First-principles data

HSE06 hybrid DFT gives interstitial H near the interface of nitrided SiO2 on Si0.75Ge0.25(110) strained to Si (0.5 Å into the amorphous SiO2 from interface 1, bonded to 1 N at charge +1, bonded to 1 Si at charge -1) (remark: one site in one model; one charge is only metastable; this method missed its lab check) a transition level above valence band of Si0.75Ge0.25 (+1/-1) of 1.03 eV, a transition level below conduction band of Si0.75Ge0.25 (+1/-1) of -0.13 eV, a transition level above valence band of amorphous SiO2 (+1/-1) of 4.81 eV and a transition level below conduction band of amorphous SiO2 (+1/-1) of 2.66 eV.